Calculated properties

transition-state theory on r²SCAN+rVV10 predicts that the reaction P (second layer) + Si (top layer) → P (top layer) + Si (second layer) (direct exchange between the top two layers; the two bonded atoms swap places directly, with no adatom or vacancy to help) on biaxially strained (+1.5%) clean Si(001)-(2×1) (2.44 nm² cell) (remark: not checked against measurements; a bare dimer is flat rather than buckled in some state; a higher saddle may lie on the way; its electronic state is in doubt; on this stretched face a flat dimer may be lower) has a log10 of the rate constant of crossing the barrier in s⁻¹ (400 °C) of 2.3, a log10 of the rate constant of crossing the barrier in s⁻¹ (600 °C) of 4.9, a log10 of the rate constant of crossing the barrier in s⁻¹ (800 °C) of 6.4 and a log10 of the rate constant of crossing the barrier in s⁻¹ (1000 °C) of 7.5.